Calculated properties

Li2AgCu2 (I4/mmm) | r2SCAN+SOC (remark: doubtful: it includes the strain energy of another functional's geometry) | energy of mixing from Ag3Cu2 and Li3Cu2 in the I4/mmm structure: -63.60 meV/atom